DFT results

LiMnGe$_{2}$O$_{6}$ [C2/c, #15] / r²SCAN+U shifted to the HSE06 gap / principal refractive index at 589 nm (axis nearly normal to the ab plane) 1.78 / refractive index n$_{b}$ at 589 nm 1.92 / refractive index n at 6° from [100] (λ = 589 nm) 1.94
K$_{3}$AuSn$_{4}$ [Pmmn, #59] / r²SCAN shifted to the HSE06 gap / n(0) 3.65 / electronic part of the relative permittivity (ε$_{el}$) 13.3 / real refractive index (589 nm) 3.23 / double refraction at long wavelengths 1.245 / birefringence Δn at 589 nm 0.700 / direct absorption onset at α = 1 μm⁻¹ 0.89 eV
ZnGa$_{8}$Al$_{2}$ [P4/mmm, #123] / DFT (r2SCAN) / shortest Zn–Ga bond length 2.63 Å / smallest gallium–gallium separation d$_{min}$ 2.76 Å / shortest Ga–Al bond length 2.82 Å
K$_{4}$LiRh$_{3}$O$_{8}$ [R$\bar{3}$m, #166] / DFT (r2SCAN) / K 3p orbital occupancy per atom 5.9 / VBM-referenced center of mass of the occupied K 3p partial DOS -14.01 eV / Rh 4d orbital occupancy per atom 7.1 / VBM-referenced center of mass of the occupied Rh 4d partial DOS -3.07 eV / O 2p orbital occupancy per atom 5.0 / VBM-referenced center of mass of the occupied O 2p partial DOS -3.72 eV
V$_{6}$O$_{5}$F$_{19}$ [P1, #1] / r²SCAN+U+rVV10 / V 3d orbital occupancy per atom 2.7 / VBM-referenced center of mass of the occupied V 3d partial DOS -4.59 eV / O 2p orbital occupancy per atom 4.5 / VBM-referenced center of mass of the occupied O 2p partial DOS -3.31 eV / F 2p orbital occupancy per atom 5.4 / VBM-referenced center of mass of the occupied F 2p partial DOS -3.67 eV
Rb$_{5}$KBr$_{6}$ [C2/m, #12] / r²SCAN+rVV10 / energy above the convex hull 5 meV per atom / atomization energy per atom 3.14 eV per atom / mass density 3.33 g/cm³
AgSb [C2/m, #12] / DFT (r2SCAN) / Drude plasma energy ħΩ_p 6.69 eV / Fermi velocity v$_{F}$ (rms) 12.4 ×10⁵ m/s / interconnect figure of merit ρλ 14.2 ×10⁻¹⁶ Ω m² / smallest principal plasma frequency 4.77 eV / max. plasma freq. 9.08 eV / ρ × λ (best axis) 8.39 ×10⁻¹⁶ Ω m²
Zr7In [Fm-3m] / DFT (r2SCAN) / shortest Zr–In bond length 3.19 Å / smallest zirconium–zirconium separation d$_{min}$ 3.19 Å